| compound | symmetry | case | functional | remark | result |
|---|---|---|---|---|---|
| FeCuCaGe2 | #119 | -1.2% biaxial strain in the (001) plane | r²SCAN | not the ground state | density of states within about 0.2 eV of the Fermi level 0.522 states/eV per atom; spin polarisation near the Fermi level -34.76 %; largest spin moment on one atom 2.837 μB |
| AuAsTe | #15 | - | optB88-vdW | - | hole mass (harmonic mean over directions) 0.253 m_e |
| C4H6 | #12 | -0.75% biaxial strain in the (001) plane | HISS | - | electron effective mass 0.65 m_e |
| C6H11NO2 | #2 | +0.5% uniaxial strain along [010] | r2SCAN+D3(BJ)-ATM | doubtful: a label or description may not fit the structure that was computed | electron effective mass 2.40 m_e |
| Hf2AgN3 | #164 | on the lattice of NaHf2N3 | DD-PBE0 | - | calculated smallest direct gap 2.738 eV |
| GaCoAu4 | #65 | - | r2SCAN+rVV10 | - | magnetic moment 0.33 μB/atom |
| CsHN2MoO9 | #14 | - | mBEEF | doubtful: it includes the strain energy of another functional's geometry | formation energy -1.12 eV/atom |
| Os4MnV5 | #123 | - | PBEsol | - | bulk modulus 305 GPa |